Computed values

YB4 (space group P4/mbm)
functional: PBE
magnetic moment per atom: 0.00 μB per atom